First-principles data

| Compound | Symmetry | System | Method | Remark | Surface energy [J m⁻²] |
|---|---|---|---|---|---|
| Sc2AlAs3 | Immm | (001) surface, 5.7 Å film | DFT-LDA | doubtful: it includes the strain energy of another functional's geometry | 1.57 |
| Ti$_3$CN$_2$ | #71 | (010) facet, thickness t = 4.2 Å | DFT-LDA | doubtful: it includes the strain energy of another functional's geometry | 1.94 |
| CuAl2-type Ta$_2$Ni | - | (101) facet, thickness t = 9.4 Å | PET-MAD-S 1.6 (machine-learned potential) | - | 3.00 |
| PdPb2 | I4/mcm | (101) surface, 4.4 Å film | GGA-PBEsol | - | 0.64 |